DFT results

formula, space group, method, ρ [g/cm³], decomposition energy (negative if stable) [meV atom⁻¹], cohesive energy per atom [eV/atom], electronic density of states at the Fermi level N(EF) [per eV per atom]
Al2B3, No. 166, r2SCAN, 3.09, 31, 5.17, 0.13